Calculated properties

Within DFT (r2SCAN), the (20-1) surface of Cu2ZrTe3 [C2/m] is found to have a specific surface energy of 0.18 J/m2. GdMnO3 [Pnma, #62] was studied in r2SCAN+U, where its shear modulus equals 75 GPa and its elastic modulus equals 196 GPa. Within DFT (r2SCAN), Cu48Sn15Sb [Fmm2] is found to have a V/N of 14.1 Å3/atom. CdInF5 [C2/c, #15] was studied in DFT (r2SCAN), where its hydrogenic donor ionization energy ED equals 183.2 meV, its effective donor Bohr radius aD equals 5.7 Å and its static dielectric constant for point-charge screening equals 8.3.